NaCd (010) surface [Pmmn, No. 59], 13.1 Å film by DFT-PBEsol → work function Φ 2.81 eV